Calculations on the nearest metal to an H on metal at an O vacancy holding one H (charge -1; with two electrons trapped on metals) in amorphous Ga-Zn oxide (Ga:Zn = 2:1) with LAK ΔSCF on r²SCAN geometries (remark: not checked against measurements; a learned potential made the glass; some sites may ionize in a larger cell; some sites include a lasting rearrangement of the glass) yield a scatter (1σ) of the core-level Ga 2p binding-energy shift (over 20 sites where that is Ga) of 0.37 eV.